Calculated properties

Compound & Space group & Case & Method & Remark & Equilibrium activation energy of diffusion by Ni vacancies, from its most stable site (Ni-rich) [eV] & Equilibrium activation energy of diffusion by Ni vacancies, from its most stable site (Si-rich) [eV] \\
\hline
NiSi2 & Fm-3m & dissolved Ru, rich limits set by the pure elements or spontaneous vacancies, ignoring other compounds & r2SCAN & this method missed its lab check; this route is in doubt & 6.00 & 5.67 \\
Ni$_2$Si & Pnma & Co solute, chemical potentials bounded by the elemental phases or spontaneous vacancy formation, competing compounds not considered & optB86b-vdW on r2SCAN geometries & the same calculation in r2SCAN missed its lab check & 2.44 & 1.64 \\